Calculated properties

compound; space group; theory; remark; energy of formation [eV per atom]
LaCu2NaP2; P-3m1, No. 164; DFT-LDA; doubtful: it includes the strain energy of another functional's geometry; -0.7
PbSi8C; R3m, No. 160; r2SCAN meta-GGA; -; 0.4
ordered MgS0.8Te0.2; I-4, No. 82; r2SCAN meta-GGA; -; -1.5
PbCuSiP3; Cm, No. 8; HSE06 hybrid DFT; doubtful: it includes the strain energy of another functional's geometry; 0.0
Pt2SnS3Se3; P3m1, No. 156; DFT-LDA; doubtful: it includes the strain energy of another functional's geometry; -0.4
Ir2MnV; P4/mmm, No. 123; GGA-PBEsol; doubtful; -0.4
InBiSb2Te6; Imm2, No. 44; GGA-PBEsol; -; -0.1
Ti2N2Se; P-3m1, No. 164; RPA@r2SCAN; -; -1.3
TlY2CsS4; P-6m2, No. 187; SG4; -; -1.6
SbNi2GaO6; R3, No. 146; HSE06 hybrid DFT; -; -1.6
AuK4RbAs2; R-3m, No. 166; r2SCAN meta-GGA; -; -0.6
Ga3B3P2Sb4; Cm; PET-OMAD-S (machine-learned potential); -; 0.1